Calculated properties

compound & symmetry & system & functional & remark & result \\
\hline
atomic H adsorbed on amorphous Si3N4 with 4.3 F and 4.3 NH per nm² & - & coverage 0.86 per nm² & HSE06-D3//r2SCAN+rVV10 & not checked against measurements; one small patch, and a learned potential made the glass; the surface is metastable, as it has a lower form & adsorbate binding energy Eb (more negative = stronger binding) -0.73 eV; adsorption energy relative to ½ H2 1.54 eV \\
CH3NCH2CH2N adsorbed on NiAl(110) exposing both Al and Ni atoms & - & - & rev-vdW-DF2 & - & Bader net charge Q_ads -1.99 e; work function change upon adsorption at one adsorbate per 0.94 nm² -0.81 eV; highest unscaled harmonic adsorbate frequency ω_max 2943 1/cm \\
SiCl2I2 adsorbed on Co/Si-terminated CoSi(100) & - & - & rev-vdW-DF2 & an adsorbed state has a lower form, perhaps behind a barrier & ΔZPE_ads 0.01 eV; Bader net charge Q_ads 0.08 e; work function change upon adsorption at one adsorbate per 1.17 nm² -0.50 eV; highest unscaled harmonic adsorbate frequency ω_max 563 1/cm \\
borophosphosilicate glass with three B and two P to 14 Si (modelled as Si28B6P4O75) & - & reaction Si-O + HF → Si-F + H-O of one molecule with one Si-O bond, at one 1.61 Å bond picked as typical, with the attacked Si bonded to 4 O, and the leaving O to 2 Si at an angle of 150° to the bond & r2SCAN on r2SCAN+rVV10 geometries & not checked against measurements; the glass is a bond-switching model & pre-reaction complex (PRC) formation energy from the free gas molecule and the empty glass host -0.31 eV \\
amorphous InGaZnO4 (cooled at 3 K/ps) & - & Zn atom (bonded to 4 O; 3.58 Å from the defect) at an O vacancy holding two H (charge +2; as one H on metal and a hydroxyl; the missing O was bonded to 2 In and 1 Ga; nearest metals Ga at 1.9 Å, In at 2.0 Å, In at 2.3 Å, Ga at 3.3 Å and Zn at 3.6 Å) & LAK on r2SCAN geometries & such values missed their lab check; a learned potential made the glass & ⁶⁷Zn quadrupole coupling constant (C_Q) 31.2 MHz \\
cubic Al (aluminium) & Fm-3m, cubic & substitutional-interstitial Mn-H pair (Mn on the Al site), 108-site supercell, 1.73 Å apart, sharing 3 host neighbours, H beside 3 Al & DFT-r2SCAN & the functionals find different magnetic states & Mn magnetic moment 3.17 Bohr magnetons; H magnetic moment 0.01 Bohr magnetons \\
amorphous Al2O3 layer between (001)-oriented TiN electrodes & - & Al atom (bonded to 4 O at 1.73 to 1.80 Å; 2.7 Å into the amorphous Al2O3 from the electrode's outer plane) in a stack & PBEsol ΔSCF on r2SCAN geometries & atoms' shifts narrowly missed their lab check; one small model of the interface; the stack has a lower, rebuilt form; the oxide's binding energies are probably too high & EB(Al 2p) relative to EF, calibrated to one measured peak 75.16 eV \\
2-atom Cu cluster on bare Si0.5Ge0.5(100), with buckled dimers (p(2×2)) & - & unreacted with the surface & DFT-PBEsol & the same calculation in r2SCAN+rVV10 missed its lab check; an atom lies within the surface & energy of the heaped or upright form less the flat-lying form -0.04 eV \\
amorphous In-Ga-Zn oxide (In:Ga:Zn = 3:2:1) & - & In atom (bonded to 6 O and 1 H; to 6 O without the defect; 2.00 Å from the defect) at interstitial H (charge -1; as H on metal; nearest metals In at 1.7 Å, In at 2.0 Å, Ga at 2.6 Å, Ga at 2.7 Å and Ga at 3.5 Å) & DFT-r2SCAN & not checked against measurements; a learned potential made the glass; usually not the lowest form at this charge; without the cell's charged background, about 0.2 eV higher per unit of positive charge; with the core hole its sign may differ & In 1s binding energy shift without final-state effects, relative to the In average in the defect-free film 0.44 eV; initial-state In 1s core-level binding energy shift relative to the same atom in the defect-free structure 0.19 eV \\
CH3OH* → CH3O* + H* on the Al-terminated Al3Ta(110) surface & - & - & optB88-vdW//rev-vdW-DF2 & not checked against measurements & ΔrE for separately adsorbed species -0.91 eV \\
gas-phase reaction Cu4Cl4 → 4 CuCl & - & - & PBE0-D3(BJ) & not checked against measurements & dissociation enthalpy ΔH_diss at 298 K 752.3 kJ mol⁻¹; reaction entropy ΔS at T = 298 K and p = 1 bar 455 J/(mol K) \\
RuAl & Pm-3m & free-standing 1.12 nm thick (111) film, 13 atomic layers, both faces Al-terminated, with 6.5 N atoms/nm² adsorbed in an ordered layer on the top face, 300 K, current along [10-1], by projection on atomic spheres & DFT-r2SCAN & the adsorbed layer is unstable against desorbing as molecules & ballistic conductance fraction on the N adatoms 3.2 %; relative contribution of atomic layer 1 from the top (aluminum) to the ballistic conductance 0.7 %; relative contribution of atomic layer 2 from the top (ruthenium) to the ballistic conductance 14.7 %; relative contribution of atomic layer 3 from the top (aluminum) to the ballistic conductance 0.3 %; relative contribution of atomic layer 4 from the top (ruthenium) to the ballistic conductance 13.3 %; relative contribution of atomic layer 5 from the top (aluminum) to the ballistic conductance 0.3 % \\
α-aluminum(III) oxide & - & aluminum-site germanium, charge -1, atom: O with 3 Al at 1.79 to 1.90 Å and 1 Ge at 2.08 Å, 2.1 Å from the defect & PBEsol ΔSCF on r2SCAN geometries & such values missed their lab check & change in oxygen 1s binding energy from its perfect-crystal value -1.25 eV \\
the reaction CH2CHCH(CH2)O* + O* → CH2CH(O)CHCH* + OH* on Ir(111) & - & - & rev-vdW-DF2 & not checked against measurements & ΔrE for separately adsorbed species 0.34 eV \\
elementary step Al(CH3)2I* → Al(CH3)I* + CH3* on Al-terminated γ-phase TiAl(110) & - & - & rev-vdW-DF2 & this method missed its lab check; a reactant or product has no intact minimum & ETS − E(gas-phase reactant) -1.38 eV \\
clean (0001) surface of ruthenium & - & C atom (in C2H6N; bonded to 3 H and N; C-N 1.44 Å) of the adsorbed product of the step Ta(NMe2)5 → Ta(NMe2)4* + NMe2*, coverage 0.99 per nm² & r2SCAN ΔSCF on r2SCAN+rVV10 geometries & not checked against measurements; the product may have lower forms & ΔEB(C 1s) relative to C bound to 3 H and N in PDMAT vapor, vacuum-referenced by adding the adsorbate-free surface's work function -0.08 eV; initial-state part of the C 1s shift (relative to C bonded to 3 H and N in gaseous Ta(NMe2)5, after adding the adsorbate-free surface's work function) 2.23 eV; final-state (screening) part of the C 1s shift (relative to C bonded to 3 H and N in gaseous Ta(NMe2)5, after adding the adsorbate-free surface's work function) -2.31 eV \\
NaPd3Si2 & Imm2 & r2SCAN structure, axes c < a < b & DFT-HSE06 & - & ⟨vF⟩ 6.71 ×10⁵ m/s \\
the gas-phase reaction BH2N(C(CH3)(NCH(CH3)2))(CH(CH3)2) → BH2N(C(CH3)(NCH(CH3)2))(CHCH3) + CH3 & - & - & r2SCAN+rVV10//PBE0-D3(BJ) & not checked against measurements & 298 K enthalpy of reaction 283.5 kJ mol⁻¹ \\
H/Ge(001)-(2×1), H-covered everywhere but the reaction site & - & reaction H* + Cl* → HCl(g) (recombinative desorption) at the two atoms of one dimer (Ge-H and Sn-Cl), 2.56 nm² cell & r2SCAN+rVV10 & - & d(H–Cl) at the TS (bond formed) 1.45 Å; d(Ge–H) at the TS (bond cleaved) 2.03 Å; d(Sn–Cl) at the TS (bond cleaved) 2.80 Å; lower bound on the imaginary frequency of the transition state 179 1/cm \\
layered Ruddlesden-Popper perovskite Ca3Hf2O7 & - & stress-free, space group Cmc21, the ideal Ruddlesden-Popper cell's axes a ≤ b, single domain at 0 K and fixed strain & DFT (LDA) & not checked against measurements & static dielectric constant ε0 in the a direction 21.5; static dielectric constant along b 21.5; static permittivity parallel to the c axis 19.2 \\
hydrogenated amorphous silicon carbide (SiC:H) with 42% H (modelled as Si40C44H60) & - & reaction Si-C + H2 → Si-H + H-C of one molecule with one Si-C bond, at one 2.1 Å bond picked for a low product, with the attacked Si bonded to 4 C, and the leaving C to 4 Si at angles of 98°, 109° and 128° to the bond & r2SCAN+rVV10 & the glass is a bond-switching model & ZPVE contribution to the reactant-complex energy (w.r.t. the infinitely separated molecule and glass) 0.15 eV; ZPE correction to the reaction energy (from the gas-phase molecule and pristine glass) 0.30 eV \\
aqueous C7H6O2 & - & singlet, protonated at carboxyl O; ligand, in any protonation state: benzoate & B3LYP-D4/C-PCM with no outer waters & - & largest harmonic wavenumber 3710 1/cm \\
silyl-transfer reaction MoOF4 + Si2H6 → MoO(SiH3)F3 + SiH3F in the gas phase & - & - & PW6B95-D3(BJ) on a saddle from the learned potential OrbMol-v2 & not checked against measurements; DFT didn't confirm this saddle & electronic energy change from the separated reactants to the transition structure on the singlet potential energy surface 110.1 kJ mol⁻¹ \\
C14 Laves phase MgZn2 & - & r2SCAN structure & HSE06 + Boltzmann transport with a constant mean free path & not checked against measurements & transverse orbital magnetoresistance Δρ/ρ at Bλ = 100 T nm (averaged over three axes) 4.4 %; transverse orbital magnetoresistance Δρ/ρ at Bλ = 1000 T nm (averaged over three axes) 110 %; longitudinal Lorentz-force magnetoresistance Δρ/ρ0 (three-axis mean, B × mean free path = 100 T nm) 1.8 %; longitudinal Lorentz-force magnetoresistance Δρ/ρ0 (three-axis mean, B × mean free path = 1000 T nm) 27 % \\
substitutional Pt at the Al site 2.1 Å below the Al/Co-terminated CoAl(110) surface & - & - & BEEF-vdW on rescaled rev-vdW-DF2 geometries & the same calculation in rev-vdW-DF2 missed its lab check on pure metals; reference state: run without spin, though it may be magnetic & impurity segregation energy, E(this site) − E(same site type 4.1 Å deep) -0.17 eV \\
one Sc atom on free-standing monolayer 1H-WS2 with one W vacancy & - & where it lands & r2SCAN+rVV10 & this method missed its lab check & out-of-plane distance from the centre plane of the sheet 0.00 Å \\
gaseous RhO & - & name: rhodium monoxide & ωB97M-V//ωB97X-D3(BJ) & - & proportion of Rh 4d character in the vertically ionised molecular orbital 45 %; proportion of Rh 5s character in the vertically ionised molecular orbital 31 %; proportion of O 2p character in the vertically ionised molecular orbital 20 %; r_rms of the orbital vacated on vertical ionisation 1.4 Å \\
bare α-quartz SiO2(0001), closed by siloxane bridges & - & band of the symmetric C-H stretch of CH2 bonded to C and N (the lower in wavenumber of 2 such; one mode per cell) at the reacting site after the step Hf(NEtMe)4 → Hf(NEtMe)3* + NEtMe*, 1.4 nm² cell & r2SCAN+rVV10 & the product may have lower forms & mean bond length ⟨r⟩ of the stretching bonds 1.103 Å; longitudinal Cartesian force constant between the bonded atoms 27.1 eV/Å² \\
AlN in the flat-layer P6_3/mmc-type hexagonal structure (planarity imposed), 16.7% of cation sites occupied by Cr & - & stress-free, one quasi-random Al40Cr8N48 cell & DFT (LDA) & not checked against measurements; an electronic state is unsure & total energy relative to the wurtzite structure 55.8 meV per formula unit \\
monoclinic HfO2 & P21/c & Er on Hf's site, in the growth that favours it most, with chemical potentials relative to the elements of -8.1 eV for Er and -9.21 eV for Hf & r2SCAN with HSE06 band edges + a polaron self-interaction correction & the guest's 4f shell is frozen; not checked against measurements & formation energy in the 0 charge state with the Fermi level at the valence band maximum 1.87 eV \\
W(100) with one W atom 1.5 Å below the surface replaced by Ta & - & - & rev-vdW-DF2 & this method missed its lab check on pure metals & ΔE_sub (Ta from Ta(s), W to W(s)) -0.26 eV; impurity segregation energy, E(this site) − E(same site type 4.6 Å deep) 0.00 eV \\
*Al(Me-amd)I → *AlI + *Me-amd on Al3Sc(111) (Al/Sc termination) & - & Me-amd: N,N'-dimethylacetamidinate & r2SCAN+rVV10//rev-vdW-DF2 & the same calculation in rev-vdW-DF2 missed its lab check; DFT didn't follow the whole path & Ea from the adsorbed reactant 0.54 eV \\